- monoclinic ordered Hf0.5Zr0.5WN2O2 (space group Cm): GGA-PBEsol ΔE_mix vs. C2/m ZrWN2O2 and C2/m HfWN2O2 0.553 meV/atom